Computed values

Crystal; Space group; Case; Functional; WF [eV]
TiTa3Pt8 (010) surface; No. 38; -; DFT-r2SCAN; 5.30
Au2TiAl; Fm-3m; (111) surface; DFT-r2SCAN; 4.63
Mg4Rh5Hg2 (001) surface; No. 139; -; DFT-r2SCAN; 4.25
Na5Ir8B8 (001) surface; No. 139; -; r2SCAN+rVV10; 2.51
Pt4BeGe2Si (10-1) surface; No. 4; -; DFT-PBEsol; 4.78
Sc2TaCO2 (10-10) surface; No. 194; -; DFT-r2SCAN; 3.04
CaRhAl (112) surface; No. 62; -; DFT-r2SCAN; 3.44
Ti2B (331) surface; No. 225; -; DFT-r2SCAN; 3.16
ordered Ta0.8Nb0.2Re (11-20) surface; No. 166; -; DFT-r2SCAN; 4.78
La3SnC (101) surface; No. 62; -; DFT-r2SCAN; 3.00
LuNi (101) surface; No. 62; spin-restricted; DFT-r2SCAN; 2.78
Hf2Hg3N (0001) surface; No. 164; -; DFT-r2SCAN; 4.21